DFT results

α-cristobalite SiO2(101) surface with 4.9 single silanol groups/nm², reaction O-InMe2* + H2O2 → O-InMe(OMe)* + H2O (oxidant's insertion; following O-H* + InMe3 → O-InMe2* + CH4; the grafted In is bonded to one O and one OH of the surface), 1.63 nm² cell by transition-state theory on RPBE//r2SCAN+rVV10 (remark: not checked against measurements; a higher saddle may lie on the way; other bonds change too) -> log10 of the reaction rate per free site (s⁻¹) from the gas phase at 1 Torr and 100 °C -6.9, log10 of the reaction rate per free site (s⁻¹) from the gas phase at 1 Torr and 200 °C -5.1, log10 of the reaction rate per free site (s⁻¹) from the gas phase at 1 Torr and 300 °C -3.9, log10 of the reaction rate per free site (s⁻¹) from the gas phase at 1 Torr and 400 °C -3.1, log10(k/s⁻¹) from the adsorbed state at 100 °C 1.6, log10(k/s⁻¹) from the adsorbed state at 200 °C 4.1
otherwise H-passivated Ge(110) surface, reaction PCl3(g) → PCl2* + Cl* (dissociative adsorption) at two bonded surface atoms (bare Ge and bare Ge), 1.36 nm² cell by transition-state theory on RPBE//r2SCAN+rVV10 (remark: r2SCAN+rVV10 missed its lab check on barriers; a lower path may exist) -> log10 of the reaction rate per free site in s⁻¹ from the gas at 1 Torr and 300 °C -5.4, log10 of the reaction rate per free site in s⁻¹ from the gas at 1 Torr and 400 °C -4.4, log10 of the reaction rate per free site in s⁻¹ from the gas at 1 Torr and 500 °C -3.6